DFT results

[r²SCAN] O2 molecule at an interstitial site in amorphous InGaZnO with an In:Ga:Zn ratio of 4:2:3, vs. gas-phase O2, Fermi level set to the CB edge (remark: a learned potential made the glass; not checked against measurements, and a related check on crystals missed; without dispersion): s.d. of the q = 0 defect formation energy (DFE) among sites next to voids = 0.31 eV